r2SCAN+rVV10 on rescaled r2SCAN geometries run on AlRh (Pm-3m, No. 221), I at a vacancy trap on the Rh sublattice, I coordinated by 8 Al and 6 Rh (remark: not checked against measurements; the small cell strains the interstitial, raising its energy) finished: binding energy of interstitial iodine to the vacancy excluding ZPE (positive for attraction) = 6.62 eV, energy released when the vacancy captures an interstitial I atom (positive if exothermic, with r²SCAN zero-point correction) = 6.64 eV
r2SCAN+rVV10 on rescaled r2SCAN geometries run on RuSi (Pm-3m, No. 221), I at a vacancy trap on the Si sublattice, I coordinated by 8 Ru and 6 Si (remark: not checked against measurements; the small cell strains the interstitial, raising its energy) finished: binding energy of interstitial iodine to the vacancy excluding ZPE (positive for attraction) = 6.50 eV, energy released when the vacancy captures an interstitial I atom (positive if exothermic, with r²SCAN zero-point correction) = 6.49 eV